DFT results

| Crystal | Symmetry | Theory | Remark | E_mix (ref. Na2InAl and K2InAl, both F-43m) [meV per atom] |
|---|---|---|---|---|
| tetragonal ordered K0.5Na0.5In0.5Al0.5 | I-4m2, No. 119 | DFT (PBE) | doubtful: it includes the strain energy of another functional's geometry | 23.02 |